First-principles data

formula; space group; method; result
hexagonal Sc3Pd5In; P6_3/mcm, hexagonal; r²SCAN; "principal EFG component Vzz at the Sc site 1.57 ×10²¹ V/m²; Sc quadrupolar asymmetry parameter ηQ 0.60; Sc NQCC (absolute value) 8.37 MHz; highest nuclear quadrupole resonance frequency of scandium 1.73 MHz; principal EFG component Vzz at the In site -1.16 ×10²¹ V/m²; In quadrupolar asymmetry parameter ηQ 0.00"
orthorhombic ScHfGa2; Amm2, orthorhombic; r²SCAN; "principal EFG component Vzz at the Sc site 0.93 ×10²¹ V/m²; Sc quadrupolar asymmetry parameter ηQ 0.87; Sc NQCC (absolute value) 4.94 MHz; highest nuclear quadrupole resonance frequency of scandium 0.973 MHz; principal EFG component Vzz at the Hf site 4.34 ×10²¹ V/m²; Hf quadrupolar asymmetry parameter ηQ 0.54"
tetragonal KBa2Bi2O7; I4mm, tetragonal; r²SCAN; "principal EFG component Vzz at the K site -0.69 ×10²¹ V/m²; K quadrupolar asymmetry parameter ηQ 0.00; K NQCC (absolute value) 1.01 MHz; highest nuclear quadrupole resonance frequency of potassium 0.504 MHz"
rhabdophane-type samarium orthophosphate; P6_422, hexagonal; r²SCAN; "principal EFG component Vzz at the P site -0.67 ×10²¹ V/m²; P quadrupolar asymmetry parameter ηQ 0.35; principal EFG component Vzz at the O site 7.44 ×10²¹ V/m²; O quadrupolar asymmetry parameter ηQ 0.28; O NQCC (absolute value) 4.61 MHz; highest nuclear quadrupole resonance frequency of oxygen 1.36 MHz"
CsTlThCl6; P-31c; r²SCAN+rVV10; "principal EFG component Vzz at the Cs site 3.64 ×10²¹ V/m²; Cs quadrupolar asymmetry parameter ηQ 0.00; Cs NQCC (absolute value) 0.302 MHz; highest nuclear quadrupole resonance frequency of cesium 0.065 MHz; principal EFG component Vzz at the Tl site 10.0 ×10²¹ V/m²; Tl quadrupolar asymmetry parameter ηQ 0.00"
rhombohedral RbK3Tl4Cl8; R-3m, rhombohedral; r²SCAN+rVV10; "principal EFG component Vzz at the Rb site 0.34 ×10²¹ V/m²; Rb quadrupolar asymmetry parameter ηQ 0.00; Rb NQCC (absolute value) 1.10 MHz; highest nuclear quadrupole resonance frequency of rubidium 0.549 MHz; principal EFG component Vzz at the K site -0.196 ×10²¹ V/m²; K quadrupolar asymmetry parameter ηQ 0.46"
tetragonal Nb5VMn4; P4/mmm, tetragonal; r²SCAN; "principal EFG component Vzz at the V site 2.22 ×10²¹ V/m²; V quadrupolar asymmetry parameter ηQ 0.00; V NQCC (absolute value) 2.79 MHz; highest nuclear quadrupole resonance frequency of vanadium 0.598 MHz"
monoclinic SrYCoO4; C2, monoclinic; r²SCAN+U; "principal EFG component Vzz at the Co site 1.03 ×10²¹ V/m²; Co quadrupolar asymmetry parameter ηQ 0.17; Co NQCC (absolute value) 10.4 MHz; highest nuclear quadrupole resonance frequency of cobalt 2.23 MHz"